First-principles data

Formula & Symmetry & Method & Incompressibility [GPa] \\
\hline
Mg₂AlBiO₆ & R3, No. 146 & SevenNet-l3i5 (machine-learned potential) & 157 \\
Hf₄CO₃ & Pm3̄m, No. 221 & DFT-HSE06 & 231 \\
Co2Pt2Al & C2/m & EAM (force field) & 207 \\
HfTi₂VN₄ & P3m1, No. 156 & DFT-PBEsol & 295 \\